Computed values

crystal & system & theory & remark & Fermi-contact hyperfine coupling a for silicon-29 [MHz] & anisotropic ²⁹Si hyperfine constant b (A∥ = a + 2b) [MHz] \\
\hline
beta-SiC & P–vacancy defect pair (P_{Si}–V_{Si}), 3C polytype, charge -1, spin 1, about Cs symmetry, nucleus: Si with 4 C at 1.82 to 1.92 Å, 1.82 Å from the atom with the most spin, mean of 2 alike & DD-PBE0 on HSE06 geometries & the isotropic part lacks core polarization & 11.2 & -0.46 \\
diamond cubic Si & substitutional Au adjacent to the vanadium interstitial, charge 0, spin 1, about C3v symmetry, nucleus: Si with 4 Si at 2.32 to 2.42 Å and 1 V at 2.51 Å, 2.51 Å from the atom with the most spin, mean of 3 alike & r²SCAN on HSE06 geometries & the isotropic part lacks core polarization & 30.6 & 1.90 \\